PbSrSn2O6 in P4/mmm by MACE-MPA-0 (machine-learned potential) -> lowest optical phonon at the zone centre (negative if imaginary) -95.81 cm⁻¹
Li2RuAl in #216 by PBEsol -> lowest optical phonon at the zone centre (negative if imaginary) 255.8 cm⁻¹
CaF2-type cobalt disilicide, +1.6% biaxial strain in the (001) plane by LDA -> lowest optical phonon at the zone centre (negative if imaginary) 323.9 cm⁻¹
WCrB8 in #12 by MACE-MPA-0 (machine-learned potential) -> lowest optical phonon at the zone centre (negative if imaginary) 150.8 cm⁻¹
3R-gallium selenide, -0.75% biaxial strain in the (0001) plane by PBE+D3(BJ) -> lowest optical phonon at the zone centre (negative if imaginary) 55.07 cm⁻¹
W3MoS8 in #187, -3% biaxial strain in the (0001) plane by PBE+D3(BJ) -> lowest optical phonon at the zone centre (negative if imaginary) 21.46 cm⁻¹, mean electronic relative permittivity 11.82, long-wavelength refractive index (mean over directions) 3.438
Pd3Fe in #225 by MACE-MPA-0 (machine-learned potential) -> lowest optical phonon at the zone centre (negative if imaginary) 124.1 cm⁻¹
cubic sodium selenoantimonate, +1.2% biaxial strain in the (001) plane by PBE -> lowest optical phonon at the zone centre (negative if imaginary) 44.54 cm⁻¹
lithium tantalate (LiTaO3) in #63 by PBEsol -> lowest optical phonon at the zone centre (negative if imaginary) 66.18 cm⁻¹, mean electronic relative permittivity 3.263; vs observed: LiTaO3 (R3c): electronic permittivity 4.5 (single crystal, in the basal plane, 300 K, infrared reflectivity fit)
bismuth vanadate (BiVO4) in #65 by PBEsol -> lowest optical phonon at the zone centre (negative if imaginary) -420.8 cm⁻¹
InGaAl2P4 in P3m1 by PET-OMat-S (machine-learned potential) -> lowest optical phonon at the zone centre (negative if imaginary) 54.86 cm⁻¹
open-framework silicon (Si24) by PET-OMat-S (machine-learned potential) -> lowest optical phonon at the zone centre (negative if imaginary) 57.66 cm⁻¹
HfZrAlN3 in #156 by SevenNet-l3i5 (machine-learned potential) -> lowest optical phonon at the zone centre (negative if imaginary) 126.4 cm⁻¹
Li2MnCoP2 in #115, -1% biaxial strain in the (001) plane by PBEsol -> lowest optical phonon at the zone centre (negative if imaginary) 233.7 cm⁻¹
HfTaNb2N4 in #166 by MACE-MPA-0 (machine-learned potential) -> lowest optical phonon at the zone centre (negative if imaginary) -37.96 cm⁻¹
graphite (carbon) in #194 by LDA (remark: doubtful) -> lowest optical phonon at the zone centre (negative if imaginary) 38.86 cm⁻¹